compound & symmetry & case & functional & Bader charge on O [e] & Bader atomic volume of oxygen [Å3] \\
\hline
Pd2Si (dipalladium silicide) & P-62m & O interstitial, most stable site, O next to 2 Si, host Si displaced off the lattice sites & r²SCAN & -1.58 & 10.6 \\